DFT results

single Au adatom at a triangular-microfacet step edge (B step) on the (111) face of Pd by transition-state theory on r2SCAN+rVV10 with PBEsol's prefactor (remark: this method missed its lab check on barriers; the slab's magnetism may be an artefact) -> terrace hopping rate per path at 25 °C 1.2e+10 s⁻¹, terrace hopping rate per path at 100 °C 3.1e+10 s⁻¹
single ruthenium adatom at an A-type step, with its square microfacet, on Au(111) by transition-state theory on PBEsol with r2SCAN+rVV10's prefactor (remark: the same calculation in r2SCAN+rVV10 missed its lab check on barriers; the adatom is metastable, as it's lower once it enters or rearranges the surface) -> terrace hopping rate per path at 25 °C 5.7e+09 s⁻¹, terrace hopping rate per path at 100 °C 1.9e+10 s⁻¹, terrace hopping rate per path at 250 °C 7.5e+10 s⁻¹
a single Al adatom at an A step (with a square microfacet) of Co(0001) by transition-state theory on r2SCAN+rVV10 with RPBE's prefactor (remark: this method missed its lab check on barriers; only a scale, as the barrier is under 3 kT) -> terrace hopping rate per path at 25 °C 1.8e+11 s⁻¹, terrace hopping rate per path at 100 °C 2.9e+11 s⁻¹, terrace hopping rate per path at 250 °C 5.1e+11 s⁻¹, terrace hopping rate per path at 400 °C 7e+11 s⁻¹
isolated Pd adatom at a close-packed step edge of Cu(100) by transition-state theory on PBEsol with r2SCAN+rVV10's prefactor (remark: the same calculation in r2SCAN+rVV10 missed its lab check on barriers) -> terrace hopping rate per path at 25 °C 0.44 s⁻¹, terrace hopping rate per path at 100 °C 170 s⁻¹, terrace hopping rate per path at 250 °C 150000 s⁻¹, terrace hopping rate per path at 400 °C 6.2e+06 s⁻¹
single titanium adatom at an A-type step, with its square microfacet, on Re(0001) by transition-state theory on RPBE with r2SCAN+rVV10's prefactor (remark: the same calculation in r2SCAN+rVV10 missed its lab check on barriers; only a scale, as the barrier is under 3 kT) -> terrace hopping rate per path at 250 °C 1.5e+11 s⁻¹, terrace hopping rate per path at 400 °C 2.8e+11 s⁻¹
single Al adatom at a triangular-microfacet step edge (B step) on the (111) face of Pt by transition-state theory on RPBE with PBEsol's prefactor (remark: the same calculation in r2SCAN+rVV10 missed its lab check on barriers) -> terrace hopping rate per path at 25 °C 2.7e+08 s⁻¹, terrace hopping rate per path at 100 °C 1.9e+09 s⁻¹, terrace hopping rate per path at 250 °C 1.7e+10 s⁻¹, terrace hopping rate per path at 400 °C 6e+10 s⁻¹